β-trisilicon tetranitride, Fe_{Si} center, charge state -2, 4 unpaired electrons, free-carrier scattering neglected, defect concentration 1 × 10²⁰ cm⁻³, directionally averaged by r2SCAN + T-matrix and Boltzmann transport (remark: this method missed its lab check on dopants that give free carriers; the defect's scattering is probably a little low; leaves out scattering by the defect's spin or reorientation; may not be converged in the phonon mesh; this method makes the pure crystal's conductivity far too high) → additional thermal resistivity at 300 K 10 m K/kW